Simulation summary

- C14 TiCr2 (P63/mmc), -2% biaxial strain in the (0001) plane: r²SCAN density of states N(E) averaged over approximately EF ± 0.4 eV 0.705 states/eV per atom, strain energy 11.36 meV per atom, average in-plane normal stress (+ tensile, − compressive) -6.724 GPa
- CaCuBi (P4/nmm): HSE computed Eg 0.00 eV
- Nb3Ta5 (P4/mmm, No. 123): BLYP density of states N(E) averaged over approximately EF ± 0.2 eV 1.428 states/eV per atom
- BaAuRhP2 (I-4m2, No. 119): r²SCAN (remark: without LO-TO splitting) highest Γ-point phonon frequency 290 cm^-1
- V2MoCrN4 (P-6m2, No. 187): GGA-PBEsol formation energy from the elements -0.95 eV/atom
- CaZnSi (P63/mmc), -2.25% biaxial strain in the (0001) plane: GGA-PBEsol atomic volume 20.0 A^3/atom
- CuHf (Pm-3m, No. 221): WC atomic volume 16.4 A^3/atom
- TiNi6Zn (P-6m2, No. 187): SevenNet-l3i5 (machine-learned potential) (remark: without LO-TO splitting) highest Γ-point phonon frequency 282 cm^-1
- Cs2Rb2AgAuP2 (C2, No. 5), +3.6% shear strain between [010] and [100]: r²SCAN (remark: doubtful) electron effective mass m* 0.47 mₑ
- Ti3AlC2 (P63/mmc), -3% biaxial strain in the (11-20) plane: HSE computed Eg 0.00 eV; vs measured: unstrained Ti3AlC2 (MAX phase, P63/mmc): band gap 0 eV (a metal, no gap)
- BaMg2Au2 (I4/mmm, No. 139), -0.75% uniaxial strain along [001]: r²SCAN cell length a 4.473 Å, c-axis length 12.56 Å, crystal density 7.664 g/cc, average nearest-neighbour interatomic distance 2.913 Å, smallest first-neighbour distance of gold 2.764 Å, longest Au–neighbour distance in the first coordination sphere 3.033 Å
- Sc2GeSe (Cmcm, No. 63): SOGGA11 formation energy from the elements -1.42 eV/atom